Relaxed structures from a DFT study of Al on Hf's site near the interface of amorphous HfO2 on amorphous InGaZn4O7

They can include metastable forms and reference structures, such as a clean host or a free molecule. Learned potentials proposed many of the starting structures, and made any amorphous part.

A periodic cell (AlGa11Hf39In11O157Zn44, charge -1), relaxed in r2SCAN:
263
Lattice="11 0 0 0 11 0 0 0 26.5684" pbc="T T T"
O 4.441 8.567 0.158
O 10.985 7.117 0.583
In 1.518 2.573 0.716
O 2.948 6.469 0.674
O 9.739 9.506 0.917
O 6.796 8.946 0.957
Zn 0.152 10.829 1.007
Zn 7.353 7.08 1.127
O 6.17 5.527 1.33
O 1.877 9.971 1.35
Zn 5.918 1.76 1.404
O 1.326 4.487 1.41
Zn 2.861 8.362 1.427
O 5.188 10.95 1.531
In 8.005 10.497 1.623
O 10.868 1.615 1.96
Zn 4.433 6.026 1.981
Zn 3.325 0.065 2.079
Zn 10.149 7.938 2.184
O 7.81 1.442 2.303
O 2.632 1.878 2.371
Zn 5.536 9.136 2.528
O 5.42 3.192 2.585
Ga 9.311 2.368 2.742
O 8.899 4.132 2.663
Zn 6.926 4.336 2.697
O 8.421 7.26 2.788
O 4.217 7.808 2.883
Zn 1.471 5.183 3.157
Zn 0.99 1.838 3.628
O 3.451 5.413 3.596
O 0.115 6.503 3.636
O 7.027 9.972 3.606
In 3.725 3.203 3.696
O 10.233 9.193 3.921
O 3.95 10.61 3.969
In 9.015 5.727 4.111
Zn 5.747 0.249 4.381
O 1.701 3.524 4.375
O 9.948 1.882 4.487
Zn 8.202 8.763 4.544
O 7.072 4.874 4.617
Ga 3.579 7.048 4.6
O 2.163 8.383 4.553
Ga 0.381 7.962 4.743
Zn 10.118 10.958 4.753
O 1.254 0.324 5.041
O 4.985 2.065 5.037
Ga 2.72 10.06 5.148
Zn 6.352 3.345 5.459
O 8.211 7.209 5.669
O 5.004 7.386 5.725
Zn 1.001 4.718 5.831
O 9.999 4.979 5.844
Zn 9.528 3.072 6.074
Zn 6.487 6.145 6.077
O 8.843 10.355 6.106
O 2.35 6.128 6.176
O 5.966 10.85 6.385
O 0.039 7.918 6.538
Ga 1.152 1.394 6.582
O 7.74 2.413 6.715
Zn 4.647 1.319 6.786
O 0.448 3.048 6.848
O 5.315 4.511 6.834
Zn 5.314 8.989 6.771
O 3.263 9.514 6.87
Ga 7.655 0.492 6.95
In 9.394 6.609 7.319
O 2.804 1.139 7.358
Zn 3.669 5.32 7.365
Zn 10.24 9.575 7.393
Zn 1.966 7.733 7.464
O 10.949 0.426 7.597
O 7.55 5.579 7.992
In 6.514 3.702 8.414
O 6.283 8.395 8.4
O 5.16 2.057 8.523
Ga 2.591 10.507 8.465
Zn 0.588 3.929 8.634
O 1.273 9.197 8.645
O 2.559 4.183 8.731
O 10.632 5.608 8.691
O 7.612 0.301 8.767
O 3.427 7.008 8.777
O 9.349 8.412 8.753
Zn 3.219 2.396 9.205
Ga 0.112 1.002 9.35
Zn 4.569 8.453 9.511
In 6.648 6.547 9.63
O 4.053 10.311 9.648
Zn 5.589 0.579 9.69
O 10.566 2.684 9.71
O 1.911 0.854 9.759
In 7.688 9.416 9.852
O 5.266 4.951 9.978
In 3.193 5.557 10.274
In 10.938 8.962 10.293
O 10.023 10.919 10.305
Zn 8.151 1.376 10.431
O 7.274 3.167 10.401
Ga 10.201 5.94 10.416
O 8.361 6.18 10.867
O 5.979 8.119 10.922
O 6.774 0.039 11.122
O 3.907 2.176 11.055
O 0.483 7.085 11.061
Zn 5.457 3.361 11.309
O 8.96 8.954 11.526
In 3.003 0.144 11.648
Zn 8.344 4.306 11.601
O 1.54 9.661 11.627
Zn 10.726 2.695 11.669
O 10.335 4.591 11.693
O 2.184 4.678 11.872
O 3.757 6.887 12.03
Zn 2.11 7.952 12.093
O 9.017 1.671 12.22
Zn 9.643 10.736 12.227
Zn 2.514 2.792 12.528
Zn 8.322 7.459 12.541
O 0.937 1.65 12.682
Ga 5.109 8.069 12.669
O 4.493 9.872 12.745
Zn 0.515 5.612 12.936
Zn 6.233 10.871 12.967
O 5.235 4.104 13.117
Zn 3.607 5.266 13.199
O 6.581 7.085 13.392
O 3.6 1.244 13.517
O 8.243 4.163 13.554
O 6.452 1.723 13.798
Ga 8.195 2.318 13.787
O 9.636 6.758 13.832
O 1.472 7.217 13.754
O 10.175 10.13 13.944
Zn 6.56 5.163 13.963
Zn 10.831 8.305 14.207
O 2.953 3.698 14.28
O 7 9.617 14.279
Zn 0.276 1.145 14.401
O 4.458 7.935 14.628
Hf 4.75 2.475 14.698
O 0.188 4.545 14.701
Zn 3.887 10.639 14.654
O 9.302 1.482 15.003
O 2.21 9.921 15.14
Hf 9.376 5.326 15.295
Hf 8.623 10.315 15.325
Al 1.758 4.318 15.404
Hf 2.558 7.841 15.468
Hf 6.442 7.823 15.489
O 7.311 5.917 15.636
O 2.619 5.824 15.902
O 4.787 0.879 16.03
O 8.416 8.344 16.038
O 5.15 3.91 16.104
O 0.576 8.155 16.084
O 0.739 1.248 16.225
O 8.364 3.775 16.184
O 7.557 0.567 16.503
O 10.065 10.113 16.697
O 2.145 3.486 16.877
O 5.853 9.148 16.913
Hf 1.209 10.373 16.921
O 5.293 6.515 17.031
Hf 8.928 2.064 17.148
O 9.903 6.079 17.072
O 2.897 8.628 17.315
Hf 6.76 4.651 17.383
Hf 10.012 8.101 17.369
Hf 3.609 4.85 17.501
Hf 5.889 0.153 17.645
O 10.396 3.55 18.029
O 2.127 0.555 18.227
Hf 1.079 2.228 18.248
Hf 4.561 7.978 18.223
O 7.413 2.803 18.266
O 10.209 1.056 18.382
O 0.294 9.335 18.628
O 5.147 4.258 18.672
O 7.81 5.779 18.721
O 3.22 6.34 18.794
O 8.753 8.603 18.92
O 4.834 9.903 18.95
O 7.542 0.226 18.992
O 5.187 1.49 19.224
O 2.502 3.827 19.244
Hf 9.709 5.087 19.188
O 0.427 6.752 19.425
Hf 9.412 10.566 19.547
O 5.709 7.423 19.887
Hf 4.289 3.177 20.192
Hf 7.314 1.946 20.299
Hf 1.9 5.578 20.325
Hf 7.736 7.629 20.343
O 0.753 1.919 20.387
O 8.771 3.572 20.354
Hf 1.086 8.679 20.369
O 2.482 10.197 20.631
Hf 4.439 10.91 20.582
O 0.029 4.599 20.764
O 9.058 1.074 20.858
O 9.029 6.31 20.991
O 10.931 10.25 21.026
O 6.026 3.364 21.147
O 2.651 7.486 21.098
O 3.445 1.596 21.218
O 8.422 9.455 21.302
O 6.256 0.466 21.425
O 3.616 4.838 21.416
Hf 10.197 2.684 21.476
Hf 4.771 7.286 21.739
Hf 1.641 0.684 21.791
O 4.818 9.38 21.883
O 0.025 7.855 22.05
O 6.795 7.924 22.215
O 1.42 5.709 22.477
Hf 10.228 5.841 22.568
O 7.868 2.446 22.736
O 1.633 2.976 22.748
O 5.867 5.824 22.676
Hf 6.704 9.976 22.698
O 10.872 1.034 22.914
Hf 10.027 9.792 22.873
Hf 6.59 3.982 23.033
O 1.488 9.646 23.055
O 10.311 3.836 23.195
Hf 2.865 4.349 23.297
Hf 1.716 7.602 23.368
O 3.769 7.389 23.48
O 4.675 3.352 23.612
O 8.354 5.41 23.555
O 8.378 10.79 23.587
O 2.48 0.827 23.753
O 8.973 8.154 23.769
Hf 7.178 7.032 24.136
O 5.79 0.54 24.234
Hf 0.505 2.371 24.43
O 0.059 6.699 24.516
O 6.195 8.865 24.542
Hf 7.818 1.424 24.635
Hf 4.135 1.732 24.821
O 2.547 5.654 24.849
Zn 9.17 4.06 24.943
O 10.759 9.75 24.869
O 7.205 3.484 25.047
Hf 1.858 10.341 25.023
O 9.59 2.026 25.159
O 2.434 2.972 25.286
O 5.672 6.055 25.286
O 2.168 8.334 25.26
Hf 3.983 7.103 25.508
O 0.053 4.07 25.712
Hf 9.917 8.088 25.659
O 3.714 10.945 25.788
O 0.922 0.924 26.035
O 8.237 7.026 25.956
Hf 5.622 10.12 26.084
O 7.306 0.361 26.342
Zn 5.908 4.329 26.299
Hf 1.116 5.685 26.345
O 5.026 2.567 26.401

A periodic cell (AlGa11Hf39In11O157Zn44, charge -1), relaxed in r2SCAN:
263
Lattice="11 0 0 0 11 0 0 0 26.5684" pbc="T T T"
O 4.388 8.628 0.144
O 10.955 7.119 0.548
O 2.954 6.489 0.672
In 1.462 2.512 0.853
O 6.774 8.96 0.911
O 9.717 9.49 0.874
Zn 7.346 7.098 1.108
Zn 0.151 10.782 1.054
O 6.177 5.539 1.321
Zn 5.904 1.791 1.435
O 1.298 4.478 1.472
Zn 2.867 8.366 1.47
O 1.868 9.964 1.457
O 5.177 10.976 1.519
In 7.99 10.496 1.598
O 10.85 1.568 2.029
Zn 4.427 6.003 1.976
Zn 3.33 0.056 2.142
Zn 10.145 7.912 2.176
O 7.793 1.428 2.321
O 2.624 1.849 2.477
Zn 5.546 9.124 2.506
O 5.385 3.238 2.578
O 8.89 4.108 2.69
Zn 6.915 4.354 2.71
Ga 9.291 2.345 2.795
O 8.415 7.235 2.778
O 4.245 7.788 2.883
Zn 1.468 5.162 3.222
O 3.451 5.405 3.612
O 0.104 6.486 3.635
O 7.048 9.938 3.582
Zn 0.982 1.822 3.715
In 3.735 3.198 3.753
O 10.256 9.16 3.9
O 3.987 10.563 3.991
In 9.024 5.707 4.13
Zn 5.785 0.218 4.381
O 1.712 3.514 4.433
O 9.955 1.851 4.527
Zn 8.214 8.726 4.541
O 7.075 4.855 4.637
Ga 3.622 7.027 4.611
O 2.187 8.332 4.561
Ga 0.396 7.933 4.746
Zn 10.147 10.915 4.753
O 5.033 2.038 5.032
O 1.262 0.267 5.067
Ga 2.744 10.013 5.159
Zn 6.38 3.326 5.497
O 8.249 7.172 5.678
O 5.049 7.352 5.722
Zn 1.033 4.686 5.912
O 10.031 4.939 5.856
Zn 9.559 3.044 6.123
Zn 6.512 6.107 6.12
O 8.871 10.305 6.092
O 2.386 6.075 6.261
O 6.011 10.813 6.371
O 0.064 7.869 6.54
Ga 1.174 1.339 6.617
O 7.769 2.378 6.731
Zn 4.693 1.278 6.779
Zn 5.366 8.954 6.769
Ga 7.696 0.454 6.939
O 0.478 2.997 6.9
O 5.321 4.458 6.885
O 3.318 9.45 6.859
O 2.851 1.082 7.32
In 9.438 6.548 7.339
Zn 10.268 9.523 7.385
Zn 3.695 5.28 7.496
Zn 2 7.652 7.511
O 10.973 0.364 7.621
O 7.582 5.507 7.982
In 6.539 3.631 8.45
O 6.339 8.324 8.376
Ga 2.663 10.44 8.43
O 5.203 1.981 8.529
O 1.338 9.136 8.646
O 7.668 0.248 8.749
Zn 0.618 3.837 8.71
O 10.605 5.48 8.731
O 9.396 8.347 8.737
O 2.581 4.131 8.882
O 3.473 6.907 8.866
Zn 3.289 2.338 9.226
Ga 0.17 0.903 9.387
Zn 4.634 8.37 9.497
In 6.73 6.445 9.641
O 4.138 10.241 9.597
Zn 5.679 0.508 9.697
O 1.986 0.774 9.71
O 10.582 2.57 9.765
In 7.742 9.336 9.807
O 5.324 4.875 10.029
In 10.988 8.88 10.292
O 10.05 10.814 10.305
Zn 8.256 1.343 10.402
O 7.327 3.096 10.433
In 3.266 5.488 10.447
Ga 10.287 5.824 10.487
O 8.432 6.062 10.908
O 6.066 7.991 10.889
O 0.598 6.999 10.959
O 4.01 2.097 11.062
O 6.913 10.963 11.107
Zn 5.521 3.328 11.391
O 8.972 8.805 11.512
In 3.07 0.047 11.575
Zn 10.82 2.554 11.74
Zn 8.419 4.205 11.656
O 1.568 9.585 11.66
O 10.43 4.473 11.773
O 2.273 4.598 12.094
O 3.771 6.819 12.132
Zn 2.106 7.84 12.073
Zn 9.461 10.607 12.19
O 9.093 1.595 12.268
O 1.183 1.435 12.455
Zn 2.678 2.691 12.509
O 4.611 9.767 12.515
Zn 8.298 7.332 12.561
Ga 5.152 7.993 12.595
Zn 6.268 10.812 12.927
Zn 0.61 5.35 13.14
O 5.132 4.029 13.192
O 3.754 0.977 13.491
O 6.527 7.038 13.459
O 8.2 4.099 13.592
Zn 3.492 5.164 13.61
O 1.386 7.146 13.719
O 6.494 1.638 13.767
Ga 8.238 2.253 13.818
O 9.594 6.624 13.889
O 10.215 10.032 13.856
Zn 0.863 0.256 13.96
Zn 6.497 5.074 14.047
Zn 10.752 8.171 14.219
O 7.124 9.612 14.266
O 2.853 3.239 14.454
Zn 4.035 10.329 14.584
Hf 4.759 2.292 14.689
O 4.497 8.329 14.715
O 0.109 4.179 14.771
O 2.077 9.923 14.911
O 9.212 1.466 15.147
Hf 8.708 10.348 15.336
Al 1.352 3.008 15.372
Hf 9.394 5.218 15.357
O 3.132 5.906 15.402
Hf 2.522 7.844 15.354
Hf 6.518 7.864 15.525
O 7.333 5.926 15.646
O 0.983 1.294 15.658
O 5.163 3.877 16.001
O 4.762 0.777 16.068
O 0.609 7.897 16.075
O 8.464 8.395 16.12
O 8.254 3.775 16.233
O 10.303 10.068 16.529
O 7.547 0.436 16.599
Hf 1.304 10.487 16.865
O 1.927 3.564 16.955
O 5.335 6.573 16.993
O 5.869 9.125 17.01
Hf 3.508 4.846 17.09
O 9.826 6.064 17.141
Hf 8.775 2.062 17.179
O 2.864 8.853 17.155
Hf 6.654 4.719 17.367
Hf 10.129 8.093 17.412
Hf 5.838 0.108 17.675
O 1.994 0.832 18.11
O 10.256 3.555 18.084
Hf 4.451 7.993 18.159
O 10.177 1.048 18.29
O 7.268 2.843 18.295
O 3.012 6.311 18.395
O 4.918 4.292 18.505
Hf 0.933 2.426 18.55
O 0.375 9.447 18.581
O 7.677 5.844 18.747
O 8.794 8.688 18.918
O 4.692 9.926 18.959
O 7.465 0.273 19.051
O 5.1 1.531 19.234
Hf 9.563 5.159 19.194
O 0.307 6.892 19.338
O 2.288 3.827 19.416
Hf 9.347 10.642 19.566
O 5.617 7.474 19.812
Hf 4.193 3.268 20.095
Hf 1.832 5.712 20.154
Hf 7.195 2.004 20.299
Hf 7.656 7.724 20.279
Hf 1.051 8.802 20.342
O 8.632 3.665 20.372
O 0.599 2.024 20.531
O 2.379 10.349 20.56
Hf 4.346 10.994 20.574
O 2.705 7.621 20.72
O 8.968 1.147 20.846
O 10.917 4.719 20.757
O 8.963 6.438 20.946
O 10.859 10.356 21.04
O 5.903 3.429 21.128
O 3.337 1.693 21.205
O 3.64 5.109 21.222
O 8.336 9.534 21.289
O 6.154 0.544 21.45
Hf 9.98 2.77 21.582
Hf 4.691 7.352 21.659
Hf 1.573 0.75 21.838
O 4.702 9.448 21.885
O 10.957 7.997 22.051
O 6.701 7.99 22.153
O 1.406 5.933 22.334
Hf 10.206 5.927 22.489
O 7.889 2.552 22.686
O 5.775 5.888 22.669
Hf 6.584 10.046 22.71
Hf 9.888 9.869 22.847
O 10.834 1.174 22.949
O 1.765 3.277 22.966
Hf 6.559 4.067 22.987
O 1.609 9.756 23.009
O 10.318 3.959 23.215
Hf 2.987 4.704 23.158
O 3.59 7.273 23.374
Hf 1.566 7.737 23.421
O 8.289 5.487 23.456
O 4.64 3.489 23.644
O 8.282 10.883 23.564
O 2.35 1.01 23.796
O 8.851 8.251 23.765
Hf 7.105 7.083 24.092
O 5.73 0.601 24.242
Hf 0.552 2.486 24.483
O 10.989 6.744 24.468
O 6.061 8.896 24.508
Hf 7.77 1.502 24.667
O 10.763 9.697 24.749
Hf 4.062 1.889 24.858
Zn 9.146 4.143 24.907
O 2.488 5.662 24.885
O 7.188 3.576 24.988
Hf 1.831 10.441 25.013
O 9.554 2.102 25.116
O 5.603 6.125 25.271
O 2.153 8.419 25.258
Hf 3.912 7.17 25.485
O 2.401 2.912 25.601
Hf 9.86 8.1 25.637
O 10.99 4.118 25.744
O 3.664 0.029 25.763
O 8.193 7.01 25.908
O 0.812 0.89 26.061
Hf 5.563 10.188 26.067
O 7.298 0.382 26.324
Zn 5.909 4.399 26.273
O 5.113 2.6 26.384
Hf 1.102 5.649 26.408

A periodic cell (AlGa11Hf39In11O157Zn44, charge +1), relaxed in r2SCAN:
263
Lattice="11 0 0 0 11 0 0 0 26.5684" pbc="T T T"
O 4.414 8.587 0.102
O 10.955 7.112 0.543
O 2.969 6.45 0.625
In 1.507 2.509 0.843
O 6.774 8.959 0.92
O 9.726 9.492 0.865
Zn 0.164 10.786 1.04
Zn 7.346 7.1 1.11
O 6.174 5.542 1.307
Zn 2.883 8.358 1.426
O 1.888 9.962 1.402
Zn 5.886 1.786 1.456
O 1.292 4.472 1.465
O 5.173 10.964 1.516
In 7.989 10.506 1.58
O 10.871 1.572 2.01
Zn 4.423 6 1.976
Zn 3.328 0.042 2.159
Zn 10.165 7.916 2.184
O 7.808 1.444 2.269
O 2.629 1.845 2.482
Zn 5.541 9.127 2.518
O 5.384 3.238 2.595
O 8.89 4.123 2.675
Zn 6.915 4.356 2.701
Ga 9.303 2.36 2.758
O 8.418 7.25 2.782
O 4.224 7.794 2.865
Zn 1.452 5.161 3.225
O 3.437 5.409 3.602
O 7.036 9.959 3.587
Zn 0.977 1.824 3.724
O 0.101 6.505 3.657
In 3.724 3.204 3.764
O 10.246 9.169 3.919
O 3.957 10.575 4.021
In 9.031 5.704 4.126
Zn 5.756 0.197 4.429
O 1.699 3.513 4.446
O 9.942 1.873 4.505
Zn 8.195 8.689 4.462
O 7.075 4.869 4.631
Ga 3.589 7.033 4.612
O 2.173 8.357 4.572
Zn 10.116 10.937 4.723
Ga 0.39 7.95 4.784
O 1.241 0.295 5.123
O 5.011 2.045 5.06
Ga 2.713 10.028 5.193
Zn 6.356 3.348 5.485
O 8.26 7.195 5.678
O 5.024 7.372 5.719
Zn 1.024 4.671 5.929
O 10.026 4.947 5.868
Zn 9.536 3.051 6.108
Zn 6.504 6.135 6.091
O 8.869 10.393 6.11
O 2.35 6.088 6.225
O 5.959 10.817 6.424
O 0.078 7.95 6.597
Ga 1.151 1.338 6.683
Zn 4.653 1.311 6.809
O 7.742 2.401 6.752
Zn 5.28 8.941 6.84
O 5.324 4.477 6.89
O 3.241 9.478 6.917
Ga 7.648 0.478 6.953
O 0.43 2.989 6.962
In 9.45 6.566 7.328
O 2.827 1.116 7.426
Zn 3.688 5.317 7.441
Zn 10.163 9.577 7.379
Zn 1.977 7.681 7.567
O 0.052 0.315 7.767
O 7.601 5.524 7.968
In 6.558 3.644 8.431
O 6.231 8.338 8.453
Ga 2.65 10.464 8.513
O 5.191 2.014 8.568
O 10.695 5.592 8.725
O 7.656 0.24 8.766
Zn 0.602 3.879 8.762
O 3.483 6.883 8.757
O 9.364 8.423 8.777
O 2.569 4.151 8.911
O 1.441 9.105 8.908
Zn 3.286 2.373 9.254
Ga 0.21 0.969 9.496
Zn 5.764 0.506 9.626
In 6.706 6.498 9.585
Zn 4.534 8.315 9.689
O 4.176 10.256 9.661
O 2.014 0.806 9.856
O 10.625 2.625 9.916
In 7.688 9.348 9.868
O 5.359 4.912 10.087
In 10.877 9.006 10.328
O 7.349 3.069 10.412
In 3.29 5.547 10.408
Zn 8.31 1.338 10.466
Ga 10.301 5.97 10.456
O 10.03 10.983 10.472
O 8.445 6.164 10.818
O 6.268 8.039 10.982
O 6.934 0.027 11.15
O 3.964 2.166 11.135
O 0.523 7.176 11.08
Zn 5.527 3.344 11.394
Zn 8.429 4.299 11.48
In 3.319 0.053 11.564
O 3.753 7.354 11.554
O 8.99 8.891 11.563
O 10.445 4.601 11.706
Zn 10.688 2.662 11.917
O 1.535 9.935 12
O 2.394 4.744 12.138
Zn 2.049 8.079 12.071
Zn 9.376 10.642 12.351
Zn 2.605 2.713 12.487
Zn 8.242 7.361 12.502
O 9.049 1.588 12.578
Ga 5.178 8.039 12.584
O 4.738 9.835 12.635
Zn 0.666 5.464 13.023
Zn 6.414 10.822 13.007
O 0.923 1.948 13.171
O 5.049 3.963 13.234
O 8.095 4.23 13.367
O 3.574 0.929 13.548
O 6.464 6.966 13.457
O 1.492 7.21 13.702
Zn 1.058 10.979 13.714
O 6.429 1.655 13.801
Zn 3.394 4.972 13.82
Ga 8.083 2.439 13.922
Zn 6.409 5.055 13.944
O 9.532 6.645 13.852
O 10.204 9.949 13.973
O 7.15 9.451 14.243
Zn 10.784 8.063 14.26
O 2.793 3.185 14.488
O 0.125 4.331 14.579
Zn 4.027 10.265 14.612
Hf 4.66 2.267 14.706
O 4.459 8.206 14.676
Al 1.069 2.836 15.024
O 2.094 9.841 15.047
Hf 9.342 5.105 15.162
Hf 2.538 7.743 15.418
Hf 8.741 9.982 15.409
O 3.074 5.805 15.515
Hf 6.486 7.717 15.502
O 0.82 0.944 15.628
O 8.604 3.137 15.589
O 7.246 5.626 15.648
O 10.567 1.775 15.664
O 4.818 0.693 16.021
O 4.983 3.757 16.125
O 0.602 7.749 16.126
O 8.424 8.124 16.131
O 7.772 0.524 16.235
O 1.695 3.328 16.749
O 10.243 9.815 16.712
O 5.939 9.153 16.911
O 9.672 5.803 17.019
O 5.394 6.664 16.988
Hf 1.272 10.247 17.011
Hf 3.269 4.592 17.133
O 2.872 8.787 17.222
Hf 8.922 1.975 17.285
Hf 5.972 0.103 17.535
Hf 6.507 4.842 17.472
Hf 10.158 7.787 17.515
O 2.09 0.698 18.034
O 7.463 3.142 18.133
O 10.227 3.397 18.173
Hf 4.489 8.014 18.165
O 10.395 0.857 18.263
O 2.949 6.252 18.326
Hf 0.985 2.296 18.443
O 4.862 4.403 18.534
O 7.719 0.548 18.718
O 0.461 9.193 18.723
O 7.652 5.949 18.785
O 8.776 8.668 18.871
O 4.833 9.989 18.871
O 2.346 3.813 19.14
O 0.117 6.559 19.068
O 5.264 1.587 19.159
Hf 9.519 5.054 19.169
Hf 9.433 10.561 19.558
O 5.604 7.486 19.804
Hf 1.807 5.676 20.029
Hf 4.231 3.299 20.096
Hf 7.253 2.058 20.283
Hf 7.677 7.678 20.252
Hf 4.462 0.053 20.497
O 0.7 2.039 20.485
O 8.618 3.674 20.451
Hf 1.216 8.931 20.528
O 2.734 7.563 20.626
O 2.485 10.444 20.569
O 9.025 1.166 20.748
O 10.932 4.654 20.737
O 8.991 6.413 20.935
O 10.908 10.429 21.046
O 5.942 3.477 21.08
O 3.442 1.732 21.163
O 3.523 4.965 21.182
O 8.393 9.543 21.231
O 6.285 0.522 21.33
Hf 10.072 2.753 21.543
Hf 4.714 7.412 21.67
O 4.755 9.502 21.821
Hf 1.653 0.849 21.86
O 10.987 7.983 22.022
O 6.735 8.011 22.13
O 1.395 5.91 22.302
Hf 10.207 5.892 22.467
O 5.765 5.904 22.584
O 7.818 2.514 22.658
Hf 6.636 10.051 22.688
Hf 9.934 9.878 22.846
O 10.864 1.169 22.935
O 1.712 3.146 22.883
O 1.633 9.694 22.94
Hf 6.559 4.086 22.979
Hf 2.9 4.614 23.12
O 10.297 3.936 23.199
O 3.589 7.322 23.347
O 8.276 5.487 23.441
Hf 1.545 7.673 23.463
O 8.322 10.898 23.524
O 4.619 3.492 23.607
O 2.442 0.954 23.775
O 8.864 8.278 23.756
Hf 7.128 7.098 24.08
O 5.745 0.609 24.177
Hf 0.512 2.462 24.511
O 10.951 6.721 24.466
O 6.086 8.91 24.47
Hf 7.756 1.501 24.639
O 10.809 9.684 24.729
Hf 4.099 1.88 24.849
O 2.436 5.684 24.805
Zn 9.138 4.147 24.903
O 7.194 3.574 24.97
Hf 1.875 10.419 24.996
O 9.547 2.086 25.111
O 5.62 6.1 25.21
O 2.159 8.403 25.269
O 2.4 2.926 25.544
Hf 3.923 7.133 25.452
Hf 9.86 8.111 25.644
O 10.981 4.114 25.726
O 3.695 0.024 25.763
O 8.188 7.031 25.898
O 0.843 0.882 26.028
Hf 5.575 10.164 26.063
O 7.301 0.351 26.281
Zn 5.928 4.398 26.27
O 5.13 2.595 26.38
Hf 1.099 5.643 26.402
